Computed values

* regular O atom (as a self-trapping site) near the interface of amorphous HfO2 on amorphous In3GaZn2O8, 1.3 Å deep in the a-In3GaZn2O8 layer measured from interface 1, bonded to 1 Hf and 2 In: HISS (remark: one site in one model; a metastable level in HSE06; the glass itself may hold the carrier; the same calculation in HSE06 missed its lab check) Et − Ev (+2/+1), a-In3GaZn2O8 0.90 eV, Et − Ev (+1/0), a-In3GaZn2O8 0.23 eV
* Zn replacing Al near the interface of an amorphous Al2O3 layer on amorphous In3GaZn2O8, within a-Al2O3, 5.2 Å beyond interface 1, first shell of 5 O: TASK (remark: one site in one model; the glass itself may hold the carrier; the same calculation in HSE06 missed its lab check) Et − Ev (0/-1), a-In3GaZn2O8 0.07 eV